Simulation summary

* MgCuSb (I-4c2): hybrid DFT (HSE06) calculated minimum direct band gap 0.72 eV